{"compound": "cubic Ho-Au-Sn compound HoAuSn", "space_group": "F-43m, cubic", "method": "r²SCAN with spin–orbit coupling", "remark": "The undoped crystal's own electrons and holes change the coefficient by 10 μV/K or more up to 10²⁰ per cm³ at 300 K, up to 10²⁰ at 600 K and up to 10²⁰ at 900 K, and the second set's often at heavier doping and lower temperature too. Those values, of which some even have their sign reversed, hang on the overlap, and on giving electrons and holes the same relaxation time. r2SCAN can close a real gap. In the DFT code and without spin-orbit coupling, HSE06 gives these bands a gap of 0.21 eV", "undoped Seebeck coefficient (300 K) [μV/K]": -39, "undoped Seebeck coefficient (600 K) [μV/K]": -41, "undoped Seebeck coefficient (900 K) [μV/K]": -44}